DFT (r2SCAN) predicts that an interstitial O2 molecule in amorphous In-Ga oxide (In:Ga = 2:1) (charge -1, as a superoxide ion, with O bonded to In at 2.36 Å, In at 2.37 Å, and O bonded to In at 2.26 Å, In at 2.38 Å) (remark: a learned potential made the glass) has an O–O bond length of 1.315 Å, a highest harmonic vibrational frequency of the defect atoms (host fixed) of 1184 cm-1 and an average Bader charge of those O atoms of -0.41 e.